Calculated properties

Task: estimate the PET-OMat-S (machine-learned potential) result for HfPdNi₂Si₄ (hafnium palladium nickel silicide) [Pm] ([001] axis strained uniaxially by +1.2%).
Answer: E_strain 0.408 meV per atom and σ (uniaxial, tension positive) 0.848 GPa

Q: What does MACE-MPA-0 (machine-learned potential) give for ordered TiTa₀.₅Nb₀.₅CuAl₅ [I4/mmm]?
A: The elastic modulus C44 is 87.33 GPa, the ν_VRH is 0.262, the speed of sound (longitudinal, polycrystalline) is 6.947 km s⁻¹, the polycrystalline transverse sound velocity is 3.944 km s⁻¹ and the Debye temperature from elastic constants is 526.1 K.

Task: estimate the GGA-PBEsol result for ZnH₁₂TeO₉ [R3] (at 3 GPa) (remark: doubtful).
Answer: direction-averaged hole mass mh (harmonic mean) 2.822 mₑ

Q: What does HLE17 give for GaSiO₃ [P-31m] (applied [1-100]–[0001] shear of +0.75%)?
A: The calculated Eg (direct) is 4.367 eV.